Calculated properties

When the (112) surface of Ba3CoO5 (P4/ncc) is calculated with r2SCAN+rVV10, the surface energy σ is 1.03 J m⁻². When the (10-12) surface of Ti2W2AlC3 (P63/mmc) is calculated with r²SCAN, the surface energy σ is 2.33 J m⁻². When the (11-24) surface of KBaPdTaO6 (P63mc) is calculated with r2SCAN+rVV10 (remark: may be polar), the surface energy σ is 1.48 J m⁻². When the rhombohedral B1 O2 Tl1(0001) surface (R-3c) is calculated with r2SCAN+rVV10, the surface energy σ is 0.23 J m⁻². When the orthorhombic Ba1 Hg1 S2(1 0 1) surface (Pmc21) is calculated with r2SCAN+rVV10, the surface energy σ is 0.63 J m⁻². We ran r²SCAN on the cubic La1 Si2(2 1 0) surface (P4332) and found that its surface energy σ is 0.70 J m⁻². We ran r²SCAN on the (010) surface of Bi8In2RhIrTa4O28 (P1) and found that its surface energy σ is 0.84 J m⁻². We ran r²SCAN on the tetragonal Al1 Ca1 O4 Y1(1 0 0) surface (I4mm) and found that its surface energy σ is 1.39 J m⁻². When the cubic Ru2 Sc1 W1(2 2 1) surface (Fm-3m) is calculated with r²SCAN, the surface energy σ is 2.15 J m⁻². When the tetragonal Al13 Hf2 Ti5(1 1 3) surface (P4/mmm) is calculated with r²SCAN, the surface energy σ is 1.61 J m⁻². We ran r²SCAN on the cubic Be1 Fe1 Ir2(3 1 1) surface (Fm-3m) and found that its surface energy σ is 2.98 J m⁻². We ran r2SCAN+rVV10 on the monoclinic Bi17 Gd1 S1 Se18 Te17(1 0 -1) surface (Cm) and found that its surface energy σ is 0.30 J m⁻². We ran r²SCAN on the (101) surface of Sr3NiCu2 (Pnma) (no spin) and found that its surface energy σ is 0.60 J m⁻². When the orthorhombic Ni2 Rh1 Sb3 Y3(1 0 0) surface (Imm2) (non-spin-polarized) is calculated with r²SCAN, the surface energy σ is 1.27 J m⁻². When the (31-1) surface of Ti7CuAl4 (Pm) is calculated with r²SCAN, the surface energy σ is 1.81 J m⁻². We ran r²SCAN on the orthorhombic O7 Ti2 Zn3(1 0 0) surface (Cmc21) and found that its surface energy σ is 1.02 J m⁻². When the monoclinic Br1 I3 Ta1(0 0 1) surface (C2/m) is calculated with r²SCAN, the surface energy σ is 0.03 J m⁻². We ran r²SCAN on the trigonal Cu3 Ge2 La4 O6(0001) surface (P-3m1) and found that its surface energy σ is 0.37 J m⁻². We ran r²SCAN on the orthorhombic N2 O3 Y4(1 3 0) surface (Cmcm) and found that its surface energy σ is 1.17 J m⁻². When the (021) surface of K2Hf2Se5 (Cmc21) is calculated with r²SCAN, the surface energy σ is 0.30 J m⁻². When the (100) surface of PdRuIr2Te8 (P-1) is calculated with r2SCAN+rVV10, the surface energy σ is 0.74 J m⁻². When the rhombohedral Mo1 N5 Si2 Ta1(0001) surface (R3m) is calculated with r²SCAN, the surface energy σ is 0.08 J m⁻². When the tetragonal Cs1 La1 Te4(3 1 0) surface (P4/nbm) is calculated with r2SCAN+rVV10, the surface energy σ is 0.48 J m⁻². We ran r2SCAN+rVV10 on the (010) surface of Y2CdSe4 (Pnma) and found that its surface energy σ is 0.75 J m⁻². When the orthorhombic As4 Be9 Te6 Zn3(1 1 1) surface (C222) is calculated with r²SCAN, the surface energy σ is 0.47 J m⁻². When the tetragonal Ge1 Na1(1 3 0) surface (I41/a) is calculated with r²SCAN, the surface energy σ is 0.41 J m⁻². When the hexagonal Ge7 Ni12 Sc2(10-10) surface (P-6) (non-spin-polarized) is calculated with r²SCAN, the surface energy σ is 1.59 J m⁻². When the monoclinic Ga1 Sb3 Sr3(2 3 0) surface (P21/c) is calculated with r2SCAN+rVV10 (remark: may be polar), the surface energy σ is 0.63 J m⁻². When the (112) surface of K2HgCdF6 (P21/c) is calculated with r2SCAN+rVV10, the surface energy σ is 0.53 J m⁻². We ran r²SCAN on the (110) surface of Sr2Al3O6 (I-43m) and found that its surface energy σ is 1.11 J m⁻². We ran r²SCAN on the hexagonal C1 Ge3 Sr2 Th3(11-22) surface (P63/mcm) and found that its surface energy σ is 0.97 J m⁻². When the rhombohedral La2 N1 P1(10-14) surface (R-3m) is calculated with r²SCAN, the surface energy σ is 0.55 J m⁻².